Simulation summary

compound & space group & method & N(E) within ~0.4 eV of E$_{F}$ [states/eV per atom] \\
\hline
Na & C2/m & WC & 0.469 \\
rocksalt HfN & No. 225 & PBE & 0.297 \\